## step in which adsorbed CH3C(C)C(CH3)O and adsorbed O react to give adsorbed CH3C(C)C(CH2)O and adsorbed OH on Ru(0001)
rev-vdW-DF2 results
remark: the barrier may be too low, as DFT didn't follow the whole path
dTS(C-H), breaking bond: 1.65 angstrom
r(H···O) of the newly forming bond in the transition structure: 1.09 angstrom
ν_imag of the transition state (magnitude, slab frozen): 284 1/cm
q_ads(TS), net Bader charge: -1.55 e
ZPVE correction to the forward barrier height: -0.13 eV

## neutral He atom interacting with a neutral In atom in vacuum, lowest-lying electronic state obtained
scalar-relativistic r2SCAN results
energy separation of the two lowest-lying electronic configurations found at an internuclear distance of 2.4 Å: 0.66 eV
energy separation of the two lowest-lying electronic configurations found at an internuclear distance of 2.6 Å: 0.45 eV
energy separation of the two lowest-lying electronic configurations found at an internuclear distance of 2.8 Å: 0.30 eV

## gas-phase dissociative ionization e⁻ + TiCl3(NHMe) → TiCl3 + NHMe⁺ (rearranged) + 2 e⁻
CCSD(T)//ωB97X-D3(BJ) results
remark: not checked against measurements; some of this molecule's thresholds have a large triples correction
0 K thermochemical threshold energy: 9.45 eV

## 2H-phase MoSe2 (P63/mmc) with 1.56% As-for-Se substitution (dopant concentration 5.0×10²⁰ cm⁻³), layered bulk, periodic dopants (q = 0), undoped r2SCAN+rVV10 cell, w/o SOC
TASK on r2SCAN+rVV10 geometries results
remark: the same calculation in HSE06 missed its lab check
computed bandgap shift of the undoped host with the same number of holes and a uniform compensating background: 0.005 eV